Computed values

isolated neutral Sr–Ba diatomic system, spin treatment: unrestricted, state: lowest found by scalar-relativistic r2SCAN → net number of unpaired spins (0.35 Å apart) 2, net number of unpaired spins (0.4 Å apart) 2, net number of unpaired spins (0.45 Å apart) 2, net number of unpaired spins (0.5 Å apart) 2, net number of unpaired spins (0.7 Å apart) 2, net number of unpaired spins (0.8 Å apart) 0.00
isolated neutral Ir–Ir atom pair, spin treatment: unrestricted, state: lowest found by scalar-relativistic r2SCAN → net number of unpaired spins (0.45 Å apart) 0.00, net number of unpaired spins (0.5 Å apart) 2, net number of unpaired spins (0.6 Å apart) 2, net number of unpaired spins (0.7 Å apart) 4, net number of unpaired spins (0.8 Å apart) 4, net number of unpaired spins (0.9 Å apart) 4
isolated neutral Rb–Tl diatomic system, spin treatment: unrestricted, state: lowest found by scalar-relativistic r2SCAN → net number of unpaired spins (1.4 Å apart) 2, net number of unpaired spins (1.5 Å apart) 2, net number of unpaired spins (1.6 Å apart) 2, net number of unpaired spins (1.8 Å apart) 2, net number of unpaired spins (2 Å apart) 2, net number of unpaired spins (2.2 Å apart) 2
isolated neutral Cl–Y diatomic system, spin treatment: unrestricted, state: lowest found by scalar-relativistic r2SCAN → net number of unpaired spins (2 Å apart) 0.00, net number of unpaired spins (2.2 Å apart) 0.00
isolated neutral Mn–Nb diatomic system, spin treatment: unrestricted, state: lowest found by scalar-relativistic MP2 (remark: less sure, as one determinant describes the pair poorly; unlike r2SCAN's) → net number of unpaired spins (1.6 Å apart) 2
an isolated pair of neutral B and Ti atoms, lowest electronic state found, spin-unrestricted by scalar-relativistic r2SCAN → net number of unpaired spins (0.35 Å apart) 1, net number of unpaired spins (0.4 Å apart) 1, net number of unpaired spins (0.45 Å apart) 1, net number of unpaired spins (0.5 Å apart) 1, net number of unpaired spins (0.6 Å apart) 1, net number of unpaired spins (0.7 Å apart) 1
isolated neutral S–Cl diatomic system, spin treatment: unrestricted, state: lowest found by scalar-relativistic LDA (remark: unlike r2SCAN's) → net number of unpaired spins (0.7 Å apart) 1
isolated neutral H–F diatomic system, spin treatment: unrestricted, state: lowest found by scalar-relativistic r2SCAN → net number of unpaired spins (0.25 Å apart) 0.00, net number of unpaired spins (0.3 Å apart) 0.00, net number of unpaired spins (0.35 Å apart) 0.00, net number of unpaired spins (0.4 Å apart) 0.00, net number of unpaired spins (0.45 Å apart) 0.00, net number of unpaired spins (0.5 Å apart) 0.00
an isolated pair of neutral V and Lu atoms, lowest electronic state found, spin-unrestricted by scalar-relativistic r2SCAN → net number of unpaired spins (1.8 Å apart) 2, net number of unpaired spins (2.2 Å apart) 6
an isolated pair of neutral Ga and Sr atoms, lowest electronic state found, spin-unrestricted by scalar-relativistic r2SCAN → net number of unpaired spins (1.2 Å apart) 1, net number of unpaired spins (1.3 Å apart) 1, net number of unpaired spins (1.4 Å apart) 1, net number of unpaired spins (1.5 Å apart) 1, net number of unpaired spins (1.6 Å apart) 1, net number of unpaired spins (1.8 Å apart) 3
an isolated pair of neutral He and Re atoms, lowest electronic state found, spin-unrestricted by scalar-relativistic MP2 (remark: unlike r2SCAN's) → net number of unpaired spins (1 Å apart) 1
isolated neutral Ne–Na diatomic system, spin treatment: unrestricted, state: lowest found by scalar-relativistic r2SCAN → net number of unpaired spins (0.35 Å apart) 3, net number of unpaired spins (0.4 Å apart) 3, net number of unpaired spins (0.45 Å apart) 3, net number of unpaired spins (0.5 Å apart) 3, net number of unpaired spins (0.6 Å apart) 1, net number of unpaired spins (0.7 Å apart) 1
isolated neutral Zn–Re diatomic system, spin treatment: unrestricted, state: lowest found by scalar-relativistic r2SCAN → net number of unpaired spins (0.8 Å apart) 1, net number of unpaired spins (0.9 Å apart) 1, net number of unpaired spins (1 Å apart) 1, net number of unpaired spins (1.1 Å apart) 1, net number of unpaired spins (1.2 Å apart) 1, net number of unpaired spins (1.3 Å apart) 1
isolated neutral Se–Sb diatomic system, spin treatment: unrestricted, state: lowest found by scalar-relativistic Hartree-Fock (remark: unlike r2SCAN's) → net number of unpaired spins (0.3 Å apart) 3, net number of unpaired spins (0.4 Å apart) 3, net number of unpaired spins (0.45 Å apart) 3, net number of unpaired spins (0.6 Å apart) 1, net number of unpaired spins (0.7 Å apart) 1
isolated neutral Al–Pt diatomic system, spin treatment: unrestricted, state: lowest found by scalar-relativistic r2SCAN → net number of unpaired spins (0.6 Å apart) 3, net number of unpaired spins (0.7 Å apart) 3, net number of unpaired spins (0.8 Å apart) 3, net number of unpaired spins (0.9 Å apart) 3, net number of unpaired spins (1 Å apart) 3, net number of unpaired spins (1.1 Å apart) 1
an isolated pair of neutral Zn and Ba atoms, lowest electronic state found, spin-unrestricted by scalar-relativistic r2SCAN → net number of unpaired spins (1 Å apart) 2, net number of unpaired spins (1.1 Å apart) 2, net number of unpaired spins (1.2 Å apart) 2, net number of unpaired spins (1.3 Å apart) 2, net number of unpaired spins (1.4 Å apart) 2, net number of unpaired spins (1.5 Å apart) 2
isolated neutral Cs–Ta diatomic system, spin treatment: unrestricted, state: lowest found by scalar-relativistic MP2 (remark: unlike r2SCAN's) → net number of unpaired spins (1.3 Å apart) 0.00, net number of unpaired spins (2.4 Å apart) 4
isolated neutral Li–Sc diatomic system, spin treatment: unrestricted, state: lowest found by scalar-relativistic MP2 (remark: unlike r2SCAN's) → net number of unpaired spins (0.15 Å apart) 2
an isolated pair of neutral Mo and Ru atoms, lowest electronic state found, spin-unrestricted by scalar-relativistic LDA (remark: unlike r2SCAN's) → net number of unpaired spins (0.4 Å apart) 0.00, net number of unpaired spins (0.45 Å apart) 2, net number of unpaired spins (0.6 Å apart) 2, net number of unpaired spins (0.7 Å apart) 2, net number of unpaired spins (1.1 Å apart) 2
isolated neutral Fe–Fe atom pair, spin treatment: unrestricted, state: lowest found by scalar-relativistic r2SCAN (remark: spin-contaminated, so the true ground state's may differ) → net number of unpaired spins (1.2 Å apart) 0.00
isolated neutral Ne–Hf diatomic system, spin treatment: unrestricted, state: lowest found by scalar-relativistic PBE0 (remark: unlike r2SCAN's) → net number of unpaired spins (1.5 Å apart) 2, net number of unpaired spins (1.6 Å apart) 2
isolated neutral Rb–Lu diatomic system, spin treatment: unrestricted, state: lowest found by scalar-relativistic ωB97M-V (remark: unlike r2SCAN's) → net number of unpaired spins (0.5 Å apart) 0.00, net number of unpaired spins (1.2 Å apart) 2, net number of unpaired spins (1.3 Å apart) 2, net number of unpaired spins (1.4 Å apart) 2, net number of unpaired spins (1.5 Å apart) 2
isolated neutral Hg–Tl diatomic system, spin treatment: unrestricted, state: lowest found by scalar-relativistic r2SCAN → net number of unpaired spins (1.6 Å apart) 1, net number of unpaired spins (1.8 Å apart) 1, net number of unpaired spins (2 Å apart) 1, net number of unpaired spins (2.2 Å apart) 1, net number of unpaired spins (2.4 Å apart) 1, net number of unpaired spins (2.6 Å apart) 1
an isolated pair of neutral I and Tl atoms, lowest electronic state found, spin-unrestricted by scalar-relativistic LDA (remark: unlike r2SCAN's) → net number of unpaired spins (0.45 Å apart) 2, net number of unpaired spins (0.8 Å apart) 2